Calculated properties

At the r2SCAN+rVV10 level, a surface Mo atom (bonded to O and 10 Mo, and to C of the adsorbate; 1.2 Å below the adsorbate-free surface's top heavy atom) beside intact adsorbed CO2 on Mo(110)-(2×1) with 0.5 ML of O in threefold hollow sites (coverage 0.89 per nm²) shows a r(Mo-O) of 2.07 Å, a lower end of the Mo–Mo bond-length range of 2.61 Å, a maximum bond distance r_max(Mo–Mo) of 3.38 Å and a Mo–C(ads) bond length of 2.09 Å.
According to CCSD(T)//ωB97X-D3(BJ), the gas-phase dissociation TeH(NHMe) → Te(NHMe) + H (remark: not checked against measurements) has a bond dissociation energy at 0 K of 2.59 eV.
At the scalar-relativistic r2SCAN level, the ruthenium–lanthanum neutral-atom pair in isolation (lowest electronic state found, spin-unrestricted) shows a ⟨S²⟩ at 1.4 Å of 0.75, a ⟨S²⟩ at 1.5 Å of 0.75, a ⟨S²⟩ at 1.6 Å of 0.75, a ⟨S²⟩ at 1.8 Å of 0.75 and a ⟨S²⟩ at 2 Å of 0.75.
According to rev-vdW-DF2 with HSE06 band edges, Nb on the In site in ordered In0.125Al0.875N in Cm (an ordered alloy, with the pure elements as reservoirs) (remark: not checked against measurements) has a formation energy for EF in the middle of the band gap of -1.54 eV and a defect charge state q (EF at midgap) of 2 e.
At the r2SCAN+rVV10//rev-vdW-DF2 level, the reaction H2* → 2 H* on Al/Ni-terminated NiAl(110) (remark: not checked against measurements) shows a ΔEr (each adsorbed species calculated separately) of -0.86 eV.
At the optB88-vdW//r2SCAN+rVV10 level, the reaction O-H* + MoCl5 → O-MoCl4* + HCl at a full inhibitor layer of pivalic acid (bound by tBuCOOH + OH* → C5H9O2* + H2O; 2.8 per nm²), less one molecule per cell, on amorphous SiO2 film surface with an areal OH density of 4.1/nm² (1.45 nm² cell) (remark: not checked against measurements; one patch of a glass that a learned potential made; the slab has a lower form) shows a transition-state energy relative to the separated reactants of -0.13 eV, an activation energy from the adsorbed state of 1.06 eV, a ΔE‡ shift of the TS level by the inhibitor (inhibited − uninhibited, best site on each) of 0.49 eV, a reaction energy with the products still adsorbed, referenced to the separated reactants of -0.55 eV and a ΔEr for non-interacting reactants going to non-interacting products of -0.17 eV.
According to rev-vdW-DF2//r2SCAN+rVV10, the reaction ZnCl2(NMe3)2* + 2 H* (on O) → Zn vacancy holding 2 H + ZnCl2(NMe3)2(g) at a top Zn atom (originally bonded to 3 O) on clean wurtzite ZnO(10-10) surface (1.34 nm² cell) (remark: not checked against measurements; a state may be metastable) has an energy cost of releasing the etch product from the surface into the gas phase of 2.29 eV.
According to LDA, perovskite CaTiO3 with 2 La for Ca and 2 Ga for Ti in 8 formula units (one quasi-random cell, stress-free, space group Pm, pseudocubic axes a ≤ b ≤ c, single domain at 0 K and fixed strain) (remark: the same calculation in r2SCAN+rVV10 missed its lab check; the perovskite cell's tilts and polarity may come from its cation order; functionals disagree over twofold along one direction; the cell is polar, so this may be a frozen ferroelectric's response; r2SCAN+rVV10 overestimates undoped CaTiO3's permittivity) has an average total (electronic + ionic) dielectric constant of 104, a static k-value in the a direction of 114, an εb(0) of 135 and a static dielectric constant along c of 62.1.
At the PBEsol on r2SCAN+rVV10 geometries level, a shorted capacitor of polar (Pca21) HfO2 (001) between Re(0001) electrodes (8 cation planes thick, hcp Re strained to fit the film, abrupt single-domain model, polarization counted from cubic fluorite) (remark: the same calculation in r2SCAN+rVV10 missed its lab check; the electrode is strained by up to 5.3%; includes any change in the interface's bonding) shows an electron barrier change ΔΦn upon polarization switching (away from the electrode minus toward it) of -0.99 eV.
At the r²SCAN level, Cl at the Σ5 [001] symmetric tilt grain boundary with (210) boundary plane in fcc Ir (substituting for Ir, 1.21 solute atoms per nm²) shows a smallest distance between an chlorine atom and any iridium atom of 2.42 Å, a Bader charge of the Cl solute of -0.35 e and a normal expansion relative to the clean grain boundary of 0.06 Å.
According to scalar-relativistic r2SCAN, the calcium–osmium neutral-atom pair in isolation (lowest electronic state found, the interaction energy over the bare nuclei's repulsion) (remark: not checked against measurements) has a screening function χ at an internuclear separation of 0.3 Å of 0.119, a screening function χ at an internuclear separation of 0.35 Å of 0.0926, a screening function χ at an internuclear separation of 0.4 Å of 0.0727, a screening function χ at an internuclear separation of 0.45 Å of 0.0574, a screening function χ at an internuclear separation of 0.5 Å of 0.0459 and a screening function χ at an internuclear separation of 0.6 Å of 0.0304.
According to B3LYP-D4/C-PCM, Si–O bond cleavage in Si(OH)3-OSiH3 (a cluster model of SiO2) by aqueous NH2OH attacking through its O atom (3 further explicit waters, etchant at 1 mol/L, associative path) (remark: this method missed its lab check) has a Gibbs free energy at 25 °C of the upper point relative to the lower point (points taken from the ωB97M-V barrier) of 94.3 kJ mol⁻¹.
At the LDA level, a (001) superlattice of perovskite SrTiO3 and SrSnO3 (1 and 1 cation planes in turn, stress-free, space group P1, pseudocubic axes a ≤ b) (remark: not checked against measurements; functionals disagree on how polar it is; the cell is polar, so this may be a frozen ferroelectric's response; its symmetry isn't settled; omits the quantum motion that keeps real SrTiO3 non-polar) shows a P_ion (formal charges) of 2.5 μC cm⁻².
According to harmonic transition-state theory on optB88-vdW//rev-vdW-DF2, the reaction Ru(acac)3* → Ru(acac)2* + acac* on Ru(0001) precovered with 0.6 acac per nm² (1.59 nm² cell, acac: acetylacetonate) (remark: the same calculation in rev-vdW-DF2 missed its lab check on clean surfaces' barriers; the barrier may be too high, as the path starts above the reactants' lowest state; any barrier to entering the layer is left out; DFT didn't follow the whole path; may be too fast, as any rise to the separated fragments isn't counted) has a log10 of the reactive sticking probability at 300 °C, assuming no blocking by the layer of 0.0.
According to r²SCAN, an In atom (bonded to 5 O; 2.31 Å from the defect) at an O vacancy (charge 0; the missing O was bonded to 4 In; nearest metals In at 1.8 Å, In at 2.2 Å, In at 2.3 Å, In at 2.4 Å and Ga at 3.6 Å) in amorphous In-Ga oxide (In:Ga = 3:1) (remark: not checked against measurements; a learned potential made the glass; with the core hole its sign may differ) has an initial-state indium 1s core-electron binding energy minus its mean value in the film without defects of 0.26 eV and a defect-induced initial-state shift in the In 1s binding energy of the same atom of -0.14 eV.
According to PBEsol, the band of the scissor of NH2 bonded to Si (one mode per cell) at the reacting site after the step N-H* + SiMe3Cl → N-SiMe2Cl* + CH4 on β-Si3N4(0001) with 6.0 NH2 and 6.0 NH per nm² (1.5 nm² cell) (remark: such values missed their lab check in r2SCAN+rVV10; the product may have lower forms) has a harmonic frequency of 1453 cm^-1.
According to ωB97M(2)//ωB97M-V, the gas-phase reaction VBr4 + NH3 → VBr3(NH2) + HBr (remark: not checked against measurements; the barrier from the reactants' complex may be much higher) has an enthalpy of activation, ΔH‡, at T = 298 K for a single step, with separated reactants as the zero of enthalpy of 82.3 kJ mol⁻¹.
According to r²SCAN, an In atom (neighbours O at 2.07, 2.13, 2.21, 2.29, 2.39 and 2.51 Å; nearest metal Ga at 3.08 Å; 4.06 Å from the defect) at an O vacancy (charge +1; the missing O was bonded to 2 In and 1 Ga; nearest metals Ga at 1.3 Å, In at 2.3 Å, In at 3.0 Å, Zn at 3.1 Å and Zn at 3.6 Å) in amorphous InGaZnO4 (cooled at 270 K/ps) (remark: a learned potential made the glass; it may ionize in a larger cell; this form is never the stable one in HSE06) has a s-orbital spin population in the atom's PAW sphere of 0.008 electrons, an atomic p spin population (PAW sphere) of 0.002 electrons and a d contribution to the atomic spin moment inside the PAW sphere of 0.000 electrons.
According to HSE06 on r2SCAN+rVV10 geometries, polar Pca2₁ HfO2 containing Ca on 3.12% of cation sites together with compensating O-site vacancies on 1.56% of O sites ((001) film at -1% biaxial strain, one quasi-random Hf31CaO63 cell, lowest unconstrained path found for polarization reversal in 32 formula units) has a calculated VBM–CBM gap (at the transition state) of 5.3 eV.
According to ωB97M-V//ωB97X-D3(BJ), gaseous MoMeCl2 (name: dichloro(methyl)molybdenum) has a positive-ion energy change on relaxing from the neutral's geometry of -0.24 eV and an energy of the relaxed anion relative to the anion at the neutral geometry of -0.70 eV.
According to HSE06, interstitial Ir in wurtzite GaN in P63mc (in its lowest form at each charge) (remark: not checked against measurements) has an E_f(strained) − E_f(unstrained) for q = +3 at EF = E_VBM, hydrostatic ΔV/V0 = -1.5% of 304 meV, an E_f(strained) − E_f(unstrained) for q = +3 at EF = E_VBM, hydrostatic ΔV/V0 = +1.5% of -293 meV, a change in defect formation energy at -2% biaxial strain in the (001) plane for charge state +3, with the Fermi level at the VBM of 985 meV, a change in defect formation energy at +2% biaxial strain in the (001) plane for charge state +3, with the Fermi level at the VBM of -520 meV, a formation enthalpy change of the defect in charge state +3 with uniaxial loading along [100] to -1% strain, preferred orientation, Fermi energy at the valence-band edge of 275 meV and a formation enthalpy change of the defect in charge state +3 with uniaxial loading along [100] to +1% strain, preferred orientation, Fermi energy at the valence-band edge of -53 meV.
At the HSE06 + Boltzmann transport with a constant mean free path level, LaCoSi3 in I4mm (r2SCAN structure) (remark: the same calculation in r2SCAN missed its lab check) shows an initial slope dρ_H/dB of the ordinary Hall resistivity for B ∥ a at 295 K (negative if electron-like) of 0.601 ×10⁻¹⁰ m³/C, a low-field ordinary RH (295 K, H ∥ c) of -0.445 ×10⁻¹⁰ m³/C and an orientationally averaged weak-field ordinary Hall coefficient at 295 K of 0.252 ×10⁻¹⁰ m³/C.
According to r²SCAN, amorphous In-Ga-Zn oxide (In:Ga:Zn = 5:1:6) (remark: a learned potential made the glass) has a mean bond length between In and O of 2.179 Å, a mean bond length between Ga and O of 1.869 Å, a mean bond length between Zn and O of 2.012 Å, a mean In coordination number of 5.42, a mean Ga coordination number of 4.14 and a mean Zn coordination number of 4.21.
According to RPBE//rev-vdW-DF2, the reaction MoO2Br2* + H* → MoO2Br* + HBr* on Si-terminated tetragonal MoSi2(112) has an Ea relative to separately adsorbed reactants of 1.15 eV.